Within optB88-vdW, the (110) surface plane of MgVRu₂ intermetallic (No. 123) (film thickness 8.4 Å) is found to have a work function of 4.29 eV.

Within LDA, a two-dimensional crystal of InSbTe₃ (No. 10) (1 ML) (remark: doubtful) is found to have a work function of 5.39 eV.

The (110) surface plane of Hf₂Pt₃Pd intermetallic (No. 99) (film thickness 7.2 Å) was studied in HSE12s, where its work function equals 4.38 eV.

The (100) surface plane of potassium platinum antimonide (K₂PtSb₂) (No. 63) (film thickness 10.3 Å) was studied in PBEsol, where its work function equals 3.25 eV.

The (110) surface plane of Y₂RhPd intermetallic (No. 225) (film thickness 7.3 Å) was studied in PBEsol, where its work function equals 3.57 eV.

Within PBEsol, the (010) surface plane of manganese chromium tantalum oxide (MnCr₂TaO₈) (No. 65) (film thickness 9.6 Å) (remark: not the ground state) is found to have a work function of 6.03 eV.

ruthenium(VI) oxide(112̄0) (No. 182) (film thickness 11.8 Å) was studied in HSE06, where its work function equals 7.00 eV.

The (110) surface of Y3Zn2Al3 (Cmcm) (8.1 Å film) was studied in HSEsol, where its work function equals 3.28 eV.

Within rVV10, the (110) surface of TaIrZn2 (F-43m) (6.5 Å film) is found to have a work function of 4.75 eV.

BeZnGe₂As₄(100) (No. 121) (film thickness 11.1 Å) was studied in PBEsol, where its work function equals 4.53 eV.

Y₃Sb₂Se(112̄0) (No. 164) (film thickness 6.4 Å) was studied in N12, where its work function equals 3.27 eV.

The (101̄0) surface plane of Y₃Ni₂AuIn₃ intermetallic (No. 189) (film thickness 6.5 Å) was studied in PBEsol, where its work function equals 3.35 eV.

Within LDA, the (101) surface of ZrBi (P4/nmm) (13.4 Å film) is found to have a work function of 3.75 eV.

Within LDA, a sheet of ZrSnS3Se (Pmn21) (3 layers) (remark: doubtful) is found to have a work function of 6.43 eV.

Within PBEsol, Ta₂NbSiC₄(112̄0) (No. 156) (film thickness 8.2 Å) is found to have a work function of 4.11 eV.

The (001) surface plane of platinum telluride (Pt₈Te) (No. 139) (film thickness 4.0 Å) was studied in PBEsol, where its work function equals 5.43 eV.

A film, in (112̄0) orientation, of SrRh₂Zn intermetallic (~11 Å thick, indexed on the ordered crystal's axes, outermost Rh replaced by Ir) was studied in HISS, where its work function equals 3.73 eV.

Within r²SCAN, CaCo₂B₂N(100) (No. 139) (film thickness 6.9 Å) is found to have a work function of 3.77 eV.

Within HSE06, the (110) surface of Mg2AuAg (Fm-3m) (13.9 Å film) is found to have a work function of 4.10 eV.

Within PBEsol, a film, in (101̄0) orientation, of calcium gold antimonide (Ca₆AuSb₂) (~14 Å thick, indexed on the ordered crystal's axes, outermost Ca replaced by La) is found to have a work function of 2.73 eV.

The (100) surface plane of ScAgGa intermetallic (No. 71) (film thickness 8.9 Å) was studied in PBEsol, where its work function equals 4.38 eV.

A two-dimensional crystal of Ta₂Pt₃S₂Se₈ (No. 12) (1 ML) was studied in rVV10, where its work function equals 5.34 eV.

Within BEEF-vdW, the (101) surface of Sc3PtNi2 (P4/mmm) (12.0 Å film) is found to have a work function of 3.67 eV.

A two-dimensional crystal of tin telluride (Sn₂Te₃) (No. 166) (3L) was studied in r²SCAN+rVV10+SOC, where its work function equals 4.90 eV.

Within r²SCAN, the (100) surface plane of yttrium osmium silicide (YOs₂Si₂) (No. 139) (film thickness 4.1 Å) is found to have a work function of 4.49 eV.

Within PBEsol, the (110) surface plane of Pt₄PdCu₄ intermetallic (No. 139) (film thickness 11.3 Å) is found to have a work function of 5.22 eV.

Within HSEsol, the (100) surface plane of Pt₄Ni₅ intermetallic (No. 139) (film thickness 11.7 Å) (remark: doubtful: the cells may be in different spin or electronic states, so their differences needn't come from the stated change) is found to have a work function of 4.58 eV.

A two-dimensional crystal of barium lead iodide (BaPbI) (No. 166) (2L) was studied in rev-vdW-DF2 (remark: doubtful), where its work function equals 4.73 eV.

The (101) surface plane of Zr₅GaSn₂ intermetallic (No. 140) (film thickness 12.2 Å) was studied in PBEsol, where its work function equals 3.67 eV.

Within r²SCAN, the (100) surface of Y2Au2Pb (P42/mnm) (7.9 Å film) is found to have a work function of 3.58 eV.

CuZnOS(112̄0) (No. 156) (film thickness 10.0 Å) was studied in PBEsol+U, where its work function equals 5.85 eV.

The (110) surface plane of Y₄AgAl₃ intermetallic (No. 123) (film thickness 12.6 Å) was studied in r²SCAN, where its work function equals 3.49 eV.